r²SCAN gives the (110) surface of Ca5Mg (space group P4/mmm) (11.1 Å film) (remark: doubtful) a density of states within about 0.2 eV of the Fermi level of 1.025 states/eV per atom.